| compound | case | method | remark | isotropic ¹⁰³Rh hyperfine coupling a [MHz] | axial ¹⁰³Rh hyperfine coupling b (A∥ = a + 2b) [MHz] |
|---|---|---|---|---|---|
| Si | Rh_Si defect, charge 0, spin 1/2, about C3v symmetry, nucleus: Rh with 4 Si at 2.30 to 2.34 Å, part of the defect, 2.34 Å from the atom with the most spin | HSE06 hybrid DFT | transition-metal guests' couplings missed their lab check; sensitive to the k-mesh; the orbital term is left out, and may be large | -0.58 | -18.4 |